Task: estimate the r²SCAN result for O-deficient, Al-doped monoclinic ZrO2 (P21/c), 6.25% of cation sites holding Al and 1.56% of O sites empty for charge neutrality (epitaxially strained to the (001) plane of the polar phase at -2% biaxial strain, in its own lowest-energy orientation, single Zr30Al2O63 SQS) (remark: not checked against measurements).
Answer: orientationally averaged static dielectric constant, clamped cell 19.0, out-of-plane static dielectric constant (constant strain, long axis parallel to the film normal, twofold axis perpendicular to it) 16.4, ε_∞ (mean) 4.76, lowest principal static dielectric constant at constant strain 15.9, intermediate principal clamped static permittivity ε^S 19.8 and largest eigenvalue of the static dielectric tensor at fixed strain 21.3

Task: estimate the r²SCAN result for S substituting for Co at the coincidence interface of B20 CoSi(001) with Ru(0001) (most stable site, one solute atom per 0.96 nm², matched at 5:15 surface cells, rotated by 11.6°, Ru strained by 2.5% and -1.4%) (remark: an idealized interface, with no sites tried inside the Ru; the host has moments that may be an artifact; the interface was relaxed in a higher electronic state).
Answer: solute-to-nearest-Co distance for the S solute 2.14 angstrom, solute-to-nearest-Ru distance for the S solute 2.16 angstrom, solute-to-nearest-Si distance for the S solute 2.30 angstrom, S solute charge from Bader analysis -0.81 e and Voronoi cell volume of the S solute 11.9 Å3

Q: What does optB88-vdW//r2SCAN+rVV10 give for RuO4 adsorbed on TiN(111) + 1 ML O (next-layer N sites) + 1/3 ML H (on O) (cell footprint 0.93 nm²) (remark: not checked against measurements; includes a rearrangement of the surface)?
A: The E_ads of the molecule (negative = bound) is -3.15 eV.

Task: estimate the rev-vdW-DF2 result for the reaction Ru(CH2C(CH)CH2)(cymene)* → Ru(cymene)* + CH2C(CH)CH2* on Ru(0001) (cymene: p-cymene) (remark: this method puts whole depositions too far uphill).
Answer: reaction energy with each species adsorbed separately 0.12 eV

Q: What does HSE give for interstitial Ti in diamond cubic Si (Fd-3m) (net spin 3 μB at charge +1 and 2 μB at charge 0) (remark: this level is far from its measurements; such values missed their lab check)?
A: The PL band width W(0 K) for hole capture by the 0 state is 0.09 eV.

Task: estimate the ωB97X-D3(BJ) result for the gas-phase oxidative addition MoCp2 + SiH4 → MoH(SiH3)Cp2.
Answer: S(products) − S(reactants) at 298 K and 1 bar -175.2 J/(mol K) and reaction zero-point energy change ΔE_ZPE 17.1 kJ mol⁻¹

Task: estimate the HISS result for N_i in β-silicon nitride (N↑ − N↓ equivalent to 1 μB at q = 0 and 0 μB at q = -1, higher-lying local minimum at q = 0).
Answer: configuration-coordinate difference ΔQ between the q = 0 and q = -1 equilibrium geometries 2.28 amu^½ Å and largest atomic displacement between the 0 and -1 charge states 0.34 angstrom

Q: What does PBEsol with a finer k-mesh on r2SCAN+rVV10 geometries give for a short-circuited Mo(110)/Hf0.5Zr0.5O2(001)/Mo(110) capacitor with a polar Pca2_1 film (8 cation planes thick, ordered alloy, bcc Mo strained to fit the film, abrupt single-domain model, polarization counted from cubic fluorite, with 1/6 O added for each outermost cation at its top interface, at the bottom electrode) (remark: the same calculation in r2SCAN+rVV10 missed its lab check; includes any change in the interface's bonding)?
A: The Φ_n(P away from electrode) − Φ_n(P toward electrode) is 0.11 eV.

Q: What does HSE give for the B_C-O_i associate in 4H-silicon carbide (4H polytype, charge 0, spin 1/2, on the hexagonal site of C, about Cs symmetry, nucleus: Si with 1 O at 1.63 Å and 3 C at 1.85 Å, 2.68 Å from the atom with the most spin) (remark: this charge is never the stable one)?
A: The local spin population from Voronoi analysis is 0.018 electrons, the s-projected spin magnetization within the atom's PAW sphere is 0.006 electrons, the atomic p spin population ρ_p (PAW sphere) is 0.013 electrons and the integrated d spin density inside the atomic PAW sphere is 0.004 electrons.

Q: What does ωB97M-V//r2SCAN+rVV10 give for an inhibitor layer of aniline (bound by aniline → aniline*) on a-HfO2 with 6.7 F/nm² (cell footprint 1.19 nm²) (remark: r2SCAN+rVV10 missed its lab check on layers' densities and losses; one patch of a glass that a learned potential made; the slab has a lower form)?
A: The ΔE per molecule added, θ = 0 → 0.8 nm⁻² is -1.56 eV, the ΔE per molecule added, θ = 0.8 → 1.7 nm⁻² is -1.78 eV, the ΔE per molecule added, θ = 1.7 → 2.5 nm⁻² is -1.65 eV, the ΔE per molecule added, θ = 2.5 → 3.3 nm⁻² is -1.13 eV and the ΔE per molecule added, θ = 3.3 → 4.2 nm⁻² is -0.52 eV.

Q: What does r2SCAN with semicore states give for an O atom (bonded to 2 Ga and 1 Zn at 1.83 to 1.93 Å) in low-density amorphous InGaZnO4 (5.53 g/cm³) (non-defective cell, melt-quench realization 3) (remark: such values missed their lab check; a learned potential made the glass)?
A: The ¹⁷O C_Q is 4.80 MHz.

Task: estimate the scalar-relativistic ωB97M-V result for the O + Cr system (two neutral atoms in free space) (lowest potential curve found, separated-atom asymptote set to zero) (remark: not checked against measurements).
Answer: interaction energy at a separation of 0.125 Å 9512.2 eV, interaction energy at a separation of 0.15 Å 6931.2 eV, interaction energy at a separation of 0.2 Å 3974.8 eV, interaction energy at a separation of 0.25 Å 2459.5 eV, interaction energy at a separation of 0.3 Å 1624.8 eV and interaction energy at a separation of 0.35 Å 1133.2 eV

Q: What does r2SCAN + Boltzmann transport with a constant mean free path give for Sc3RuC4 (#71) (crystal structure from r²SCAN, cell edges a, b, c in order of increasing length) (remark: this method missed its lab check; the lattice has imaginary phonons at 295 K in one or more functionals; the mean Hall coefficient's sign depends on the scattering that is assumed; the bands' parts of the mean Hall coefficient nearly cancel, so unequal scattering could change even its sign; so anisotropic that a polycrystal's value can lie far from the mean)?
A: The ordinary R_H (B ∥ a, B → 0, 295 K) is -1.77 ×10⁻¹⁰ m³/C, the low-field Hall coefficient R_0 for H ∥ b at T = 295 K is -1.68 ×10⁻¹⁰ m³/C, the normal Hall coefficient at 295 K in a weak magnetic field parallel to c (negative for n-type conduction) is -0.121 ×10⁻¹⁰ m³/C and the orientationally averaged weak-field ordinary Hall coefficient at 295 K is -1.19 ×10⁻¹⁰ m³/C.

Q: What does ωB97M-V/C-PCM//B3LYP-D4 give for the aqueous oxidation of the Si-H bond of Si-H at a corner of a ten-atom cage cut from silicon and capped with H, as on a (111) face (a cluster model of silicon) by HO2⁻ (3 further explicit waters, etchant at 1 mol/L, multistep oxidation) (remark: this method missed its lab check; probably too high, as this functional overestimates saddles with a long O-O bond)?
A: The ΔG‡(25 °C, largest rise from reactants or any earlier minimum) is 85.1 kJ mol⁻¹ and the log10 of the reaction rate per bond in 1/s from the Eyring equation at 25 °C with 1 M etchant is -2.1.

Task: estimate the HSE06 at r2SCAN's lattice result for the F_O-N_O associate in c-indium(III) oxide (charge state 0, C1 symmetry).
Answer: interatomic distance d_N–In from the defect N, averaged over 4 adjacent In atoms 2.135 angstrom and interatomic distance d_F–In from the defect F, averaged over 3 adjacent In atoms 2.271 angstrom

Q: What does r2SCAN+rVV10 give for a free-standing (001) film of 6 cation layers cut from polar orthorhombic (Pca21) ZrO2 (polar axis c, with 4 H2O taken up on each face per 27 Å² cell, faces named by its polarization as cut) (remark: not checked against measurements; the film left that phase as it relaxed, and what it became depends on the search)?
A: The surface excess stress per side of the slab, parallel to the 5.06 Å cell axis (negative if compressive) is -5.75 N/m, the half the slab's total excess 2D stress perpendicular to the 5.06 Å lattice vector (tensile positive) is -6.57 N/m and the absolute in-plane excess shear stress per surface parallel to the 5.06 Å cell edge is 0.24 N/m.